Calculations on Al7Rh [P-6m2] (under 10 GPa pressure) with r2SCAN yield a computed band gap of 0.00 eV.

Calculations on Lu2AsO2 [I4/mmm] with WC (remark: doubtful: it includes the strain energy of another functional's geometry) yield an E_f of -2.67 eV/atom.